DFT results

Within LAK, HfN$_2$Zr (#123) (+1.6% biaxial strain in the (001) plane) is found to have an electronic DOS in a window of about ±0.2 eV centered on the Fermi energy of 0.307 states/eV per atom and an average Fermi velocity of 10.20 10⁵ m/s.

Within DFT (PBE), a freestanding sheet of NbS$_8$W$_3$ (-2.4% uniaxial strain along a shortest lattice vector) is found to have an electronic DOS in a window of about ±0.2 eV centered on the Fermi energy of 0.354 states/eV per atom.

In experiments on Cu (Fm-3m), the shear modulus is 46 GPa (fcc), the Young's modulus is 124 GPa (bulk), the C11 is 168.3 GPa (fcc) and the C12 is 121.4 GPa (fcc). Within DFT (PBE), Cu (Fm-3m) is found to have an electronic DOS in a window of about ±0.2 eV centered on the Fermi energy of 0.304 states/eV per atom, an average Fermi velocity of 10.91 10⁵ m/s, an isotropic shear modulus μ (Hill approximation) of 50.41 GPa, an isotropic Young's modulus in the Voigt–Reuss–Hill (VRH) scheme of 134.9 GPa, a second-order elastic constant C$_{11}$ of 173.9 GPa and a second-order elastic constant C$_{12}$ of 121.6 GPa.

Within DFT-LDA, CdSiAsCl (P3m1) (at 6 GPa) is found to have an electronic DOS in a window of about ±0.2 eV centered on the Fermi energy of 0.371 states/eV per atom.